formula; space group; system; functional; remark; result; measured
karrooite (Ti2MgO5); Cmcm; As replacing Mg, 1-in-6 replacement; HSE06; doubtful: a hybrid seldom loses a moment, so this one has probably kept a false state from its start; "theoretical largest eigenvalue gap in the neighborhood of the Fermi level 2.899 eV; theoretical gap between the highest occupied and lowest unoccupied levels 0.000 eV; total spin magnetic moment of the cell 0.000 Bohr magnetons; maximum spin magnetic moment on a single atom 0.000 Bohr magnetons"; undoped Ti2MgO5 (pseudobrookite, Cmcm): band gap = 3.4 eV
ZnCa5O6; C2/m; Bi replacing Ca (site 3 of 3), 1-in-20 replacement; r2SCAN; -; substitution energy E_sub 7.0 eV; -
MgSc2Fe; P4/mmm; (110) surface, 8.8 Å film; HSEsol; -; electron work function 3.5 eV; -
MoAlB4; Immm; -; PBEsol+DMFT; -; "largest persistent d-electron local moment in the paramagnet 0.106 Bohr magnetons; largest instantaneous d-shell magnetic moment 1.693 Bohr magnetons"; -
V7Ge; I4/mmm; (1 0 0) slab, thickness t = 4.2 Å; r2SCAN; -; electron work function 4.4 eV; -
TaPt; P4/mmm; (101) surface, 13.8 Å film; PBEsol; -; surface formation energy 2.5 J/m²; -
Zn3AgAu12; P4/mmm; neutral Ag self-interstitial, 32 atoms per supercell; r2SCAN; -; density of electronic states g(E) within roughly 0.4 eV on either side of the Fermi level 0.255 states/eV per atom; -
Al2Ni; I4/mmm; (1 0 0) slab, thickness t = 10.0 Å; r2SCAN; -; electron work function 4.6 eV; -
BeZnTe2; I-42d; B substituting for Zn, 1 in 8; PBEsol; doubtful; "total spin magnetic moment of the cell 0.110 Bohr magnetons; maximum spin magnetic moment on a single atom 0.032 Bohr magnetons"; -
orthorhombic AgCsCl2; -; (0 0 1) slab, thickness t = 5.5 Å; LDA; -; VBM depth below vacuum 5.7 eV; -
HgEu; Pm-3m; -; HISS; -; magnetic moment per atom 3.6 μB/atom; -
SnSrO3; C2221; neutral missing Sr atom (5-fold site), 40 atoms per supercell; r²SCAN+rVV10; -; "total spin magnetic moment of the cell 2 Bohr magnetons; maximum spin magnetic moment on a single atom 0.477 Bohr magnetons"; -
Al4In4P5Sb3; Pm; neutral P-on-Sb antisite defect (next to 1 Al and 3 In), 64-atom supercell, referenced to the pure elements; HSE06; doubtful: it includes the strain energy of another functional's geometry; formation energy E_f -0.6 eV; -
Ti3V2C5; C2/m; -; r2SCAN; -; density of electronic states g(E) within roughly 0.4 eV on either side of the Fermi level 0.338 states/eV per atom; -
Zr5Si3; Fmmm; Al replacing Si (9-fold site), 1-in-12 replacement; r2SCAN; -; substitution energy E_sub 1.4 eV; -
GaY3S6; Cmc21; -; PBEsol; doubtful; hole effective mass m_h* harmonically averaged over directions 0.547 m_e; -